Simulation summary

Cl on the Si sublattice at the Σ3 (112)[1$\bar{1}$0] symmetric tilt GB of CaF2-type CoSi$_{2}$, one solute atom per 1.04 nm² by RPBE (remark: not checked against measurements) => segregation energy at the most stable site, relative to a substitutional site in bulk CoSi$_{2}$ (negative = favorable segregation) -1.09 eV
P substituting for Co at the coincidence interface of Si-terminated CoSi2(111) with Si-terminated 3C-SiC(111), one solute atom per 1.10 nm², matched at 9:13 surface cells, rotated by 13.9°, SiC strained by 1.5% and 1.5% by GGA-PBEsol (remark: not checked against measurements; an idealized interface, with no sites tried inside the SiC) => segregation energy at the most stable site, relative to a substitutional site in bulk CoSi$_{2}$ (negative = favorable segregation) -0.30 eV